PET-OMat-S (machine-learned potential) run on As6WO12 [No. 148] (remark: without LO-TO splitting) finished: highest Γ-point phonon frequency = 834 1/cm
ωB97X run on tetragonal LaVO4 [I41/amd], +2% uniaxial strain along [100] finished: calculated lowest direct band-gap energy E_dir = 9.593 eV